Calculated properties

| Formula | Symmetry | Functional | Result |
|---|---|---|---|
| orthorhombic Zr3Co2Ru | Cmmm, No. 65 | r2SCAN | electron occupation of the 4d subshell per zirconium atom 3.1; band center ε_4d − E_F of occupied Zr states -2.48 eV; electron occupation of the 3d subshell per cobalt atom 7.8; band center ε_3d − E_F of occupied Co states -2.38 eV; electron occupation of the 4d subshell per ruthenium atom 7.4; band center ε_4d − E_F of occupied Ru states -2.70 eV |
| YHfAg4 | P4/mmm | r2SCAN | electron occupation of the 4d subshell per yttrium atom 2.3; band center ε_4d − E_F of occupied Y states -2.26 eV; electron occupation of the 5d subshell per hafnium atom 3.2; band center ε_5d − E_F of occupied Hf states -2.28 eV; electron occupation of the 4d subshell per silver atom 9.7; band center ε_4d − E_F of occupied Ag states -5.38 eV |
| tetragonal BaSr2In3 | P4/mmm, No. 123 | r2SCAN | electron occupation of the 5p subshell per barium atom 6.0; band center ε_5p − E_F of occupied Ba states -14.05 eV; electron occupation of the 5s subshell per indium atom 1.6; band center ε_5s − E_F of occupied In states -5.10 eV; electron occupation of the 5p subshell per indium atom 2.6; band center ε_5p − E_F of occupied In states -1.13 eV |
| tetragonal Ca2NiIr3Sn4 | P-4m2, No. 115 | r2SCAN | electron occupation of the 3d subshell per nickel atom 8.9; band center ε_3d − E_F of occupied Ni states -1.85 eV; electron occupation of the 5d subshell per iridium atom 8.3; band center ε_5d − E_F of occupied Ir states -2.63 eV; electron occupation of the 5s subshell per tin atom 1.4; band center ε_5s − E_F of occupied Sn states -8.08 eV |
| rhombohedral Li2PtI6 | R-3, No. 148 | r2SCAN+rVV10 | electron occupation of the 5d subshell per platinum atom 8.7; occupied Pt 5d band center relative to the valence band maximum -3.56 eV; electron occupation of the 5p subshell per iodine atom 5.3; occupied I 5p band center relative to the valence band maximum -1.76 eV |
| orthorhombic Y6Pd5Cu | Cmmm, No. 65 | r2SCAN | electron occupation of the 4d subshell per yttrium atom 2.0; band center ε_4d − E_F of occupied Y states -2.35 eV; electron occupation of the 4d subshell per palladium atom 9.3; band center ε_4d − E_F of occupied Pd states -3.44 eV; electron occupation of the 3d subshell per copper atom 9.7; band center ε_3d − E_F of occupied Cu states -3.12 eV |
| La3Zn3Al | C2/m | r2SCAN | electron occupation of the 5d subshell per lanthanum atom 2.5; band center ε_5d − E_F of occupied La states -1.49 eV; electron occupation of the 4f subshell per lanthanum atom 0.1; band center ε_4f − E_F of occupied La states -1.03 eV; electron occupation of the 3d subshell per zinc atom 9.9; band center ε_3d − E_F of occupied Zn states -7.23 eV |
| tetragonal Mn2Ir5GeB2 | P4/mbm, No. 127 | r2SCAN | electron occupation of the 3d subshell per manganese atom 5.5; band center ε_3d − E_F of occupied Mn states -3.25 eV; electron occupation of the 5d subshell per iridium atom 8.0; band center ε_5d − E_F of occupied Ir states -3.90 eV; electron occupation of the 4s subshell per germanium atom 1.3; band center ε_4s − E_F of occupied Ge states -10.87 eV |
| orthorhombic KCdPO4 | Cmcm, No. 63 | r2SCAN | electron occupation of the 2p subshell per oxygen atom 5.2; occupied O 2p band center relative to the valence band maximum -2.53 eV |
| tetragonal Ti5Rh4Pt | P4/mmm, No. 123 | r2SCAN | electron occupation of the 3d subshell per titanium atom 2.8; band center ε_3d − E_F of occupied Ti states -2.46 eV; electron occupation of the 4d subshell per rhodium atom 8.3; band center ε_4d − E_F of occupied Rh states -3.41 eV; electron occupation of the 5d subshell per platinum atom 8.9; band center ε_5d − E_F of occupied Pt states -4.17 eV |
| triclinic C5H10N10O2 | P-1, No. 2 | r2SCAN+rVV10 | electron occupation of the 2p subshell per carbon atom 2.7; occupied C 2p band center relative to the valence band maximum -5.06 eV; electron occupation of the 1s subshell per hydrogen atom 0.7; occupied H 1s band center relative to the valence band maximum -5.51 eV; electron occupation of the 2p subshell per oxygen atom 4.4; occupied O 2p band center relative to the valence band maximum -3.03 eV |
| In2S3 | R-3 | r2SCAN | electron occupation of the 5s subshell per indium atom 0.9; occupied In 5s band center relative to the valence band maximum -5.65 eV; electron occupation of the 5p subshell per indium atom 1.5; electron occupation of the 3p subshell per sulfur atom 4.7; occupied S 3p band center relative to the valence band maximum -1.91 eV |
| tetragonal Ti4CBi2 | I4/mmm, No. 139 | r2SCAN | electron occupation of the 3d subshell per titanium atom 2.9; band center ε_3d − E_F of occupied Ti states -2.04 eV; electron occupation of the 2p subshell per carbon atom 3.4; band center ε_2p − E_F of occupied C states -4.07 eV; electron occupation of the 6s subshell per bismuth atom 1.7; band center ε_6s − E_F of occupied Bi states -11.77 eV |
| tetragonal Sr2TiPd3Sb4 | P-4m2, No. 115 | r2SCAN | electron occupation of the 3d subshell per titanium atom 2.9; band center ε_3d − E_F of occupied Ti states -1.58 eV; electron occupation of the 4d subshell per palladium atom 9.4; band center ε_4d − E_F of occupied Pd states -3.25 eV; electron occupation of the 5s subshell per antimony atom 1.7; band center ε_5s − E_F of occupied Sb states -9.77 eV |
| cubic Y4MgCu | F-43m, No. 216 | r2SCAN | electron occupation of the 4d subshell per yttrium atom 2.1; band center ε_4d − E_F of occupied Y states -1.10 eV; electron occupation of the 3d subshell per copper atom 9.6; band center ε_3d − E_F of occupied Cu states -3.42 eV |
| monoclinic CsMoO(P2O7) | P21/c, No. 14 | r2SCAN+U | electron occupation of the 2p subshell per oxygen atom 5.0; occupied O 2p band center relative to the valence band maximum -3.73 eV |
| MoNi2Pd5 | Pbam | r2SCAN | electron occupation of the 4d subshell per molybdenum atom 5.0; band center ε_4d − E_F of occupied Mo states -3.31 eV; electron occupation of the 3d subshell per nickel atom 8.8; band center ε_3d − E_F of occupied Ni states -1.52 eV; electron occupation of the 4d subshell per palladium atom 9.3; band center ε_4d − E_F of occupied Pd states -3.23 eV |
| Rh3S8 | P21/c | r2SCAN | electron occupation of the 4d subshell per rhodium atom 7.9; band center ε_4d − E_F of occupied Rh states -3.83 eV; electron occupation of the 3p subshell per sulfur atom 4.2; band center ε_3p − E_F of occupied S states -5.29 eV |
| orthorhombic HfRu6Al5 | Immm, No. 71 | r2SCAN | electron occupation of the 5d subshell per hafnium atom 2.9; band center ε_5d − E_F of occupied Hf states -2.83 eV; electron occupation of the 4d subshell per ruthenium atom 7.5; band center ε_4d − E_F of occupied Ru states -2.09 eV; electron occupation of the 3p subshell per aluminum atom 2.0; band center ε_3p − E_F of occupied Al states -3.45 eV |
| hexagonal YPdPtIn | P-6m2, No. 187 | r2SCAN | electron occupation of the 5s subshell per indium atom 1.2; band center ε_5s − E_F of occupied In states -6.14 eV; electron occupation of the 5p subshell per indium atom 2.1; band center ε_5p − E_F of occupied In states -3.14 eV |
| rhombohedral Zr8C4ON3 | R-3m, No. 166 | r2SCAN | electron occupation of the 2p subshell per nitrogen atom 4.2; band center ε_2p − E_F of occupied N states -4.77 eV |
| La3RuGa2 | Pnma | r2SCAN | electron occupation of the 4s subshell per gallium atom 1.2; band center ε_4s − E_F of occupied Ga states -6.08 eV; electron occupation of the 4p subshell per gallium atom 2.1; band center ε_4p − E_F of occupied Ga states -1.51 eV |
| cubic Ba12Ag6Al | Im-3, No. 204 | r2SCAN | electron occupation of the 5p subshell per barium atom 6.0; band center ε_5p − E_F of occupied Ba states -14.50 eV; electron occupation of the 4d subshell per silver atom 9.9; band center ε_4d − E_F of occupied Ag states -5.00 eV; electron occupation of the 3p subshell per aluminum atom 3.6; band center ε_3p − E_F of occupied Al states -0.54 eV |
| trigonal YbTiSbO6 | P312, No. 149 | r2SCAN | electron occupation of the 5s subshell per antimony atom 0.7; occupied Sb 5s band center relative to the valence band maximum -7.47 eV; electron occupation of the 5p subshell per antimony atom 1.0; occupied Sb 5p band center relative to the valence band maximum -4.44 eV; electron occupation of the 2p subshell per oxygen atom 5.0; occupied O 2p band center relative to the valence band maximum -2.13 eV |